First-principles data

| formula | space group | theory | lattice constant a [Å] | lattice constant c [Å] |
|---|---|---|---|---|
| CsK2Mn2F9 | P-62c | PBE+U | 6.182 | 14.97 |